DFT results

DFT (r2SCAN) predicts that Ta9Ru7 [Pm-3m] has a bulk modulus of 257 GPa. DFT (r2SCAN) gives Be3Ge2O7 [P21] a shear modulus of 72 GPa and a Young's modulus of 176 GPa.